{"formula": "hexagonal ordered W0.5Mo0.5S2", "sg": "P-6m2, No. 187", "xc": "LDA", "volume [Å³ per atom]": 17.1}
{"formula": "Be15Zr6Fe8", "sg": "Fm-3m", "xc": "PBE", "magnetization M [μ_B/atom]": 0.47}
{"formula": "fluorite titania", "sg": "Fm-3m, No. 225", "xc": "PET-OMAD-S (machine-learned potential)", "total energy with respect to the rutile-type structure [meV/atom]": 233.4}
{"formula": "SnPbSSe", "sg": "P3m1", "xc": "PBEsol", "volume [Å³ per atom]": 26.7}